1. Hg2PbSTe2 (Imm2): GGA-PBEsol computed E_g 0.43 eV
2. Co3MnLa2P4 (P-4m2), in the unit cell of La2MnIr3P4: HISS computed E_g 0.00 eV
3. orthorhombic perovskite ZnGeO3: N12-SX computed E_g 4.10 eV
4. Sn2ZnO5 (C2/c): evGW0@PBEsol computed E_g 2.95 eV
5. NpCu4Al8 (I4/mmm), +4.5% biaxial strain in the (001) plane: PBEsol+SOC (remark: doubtful) computed E_g 0.00 eV
6. WSnS4 (Cm): optB88-vdW computed E_g 0.00 eV
7. MoB (I41/amd), at 6 GPa: PBEsol+DMFT computed E_g 0.00 eV; vs experimental value: MoB (α, I41/amd) at ambient pressure: band gap 0 eV (metallic, no gap)
8. NiPd2 (C2/m), at 16 GPa: HSE computed E_g 0.00 eV
9. SnPd4Pt3 (C2/m): r²SCAN computed E_g 0.00 eV
10. PdMoS4 (P2_1/c): optB88-vdW computed E_g 0.00 eV
11. Li7Pt (Fm-3m), +1% equibiaxial strain in (001): LDA computed E_g 0.00 eV
12. PbGeSi4N8 (I-4), applied [100]–[001] shear of +4.5%: LDA computed E_g 1.83 eV
13. trigonal BaSi2 (P-3m1): N12-SX computed E_g 0.00 eV; vs experimental value: BaSi2 (orthorhombic, BaSi2 type, Pnma): band gap 1.3 eV (300 K, indirect; one of two listed values)
14. InCd2SbO6 (R3): HSE computed E_g 2.40 eV
15. Ag2HgGeSe2Te2 (P1): HSE (remark: doubtful) computed E_g 0.69 eV
16. NbV3O10 (P1): HSE computed E_g 3.40 eV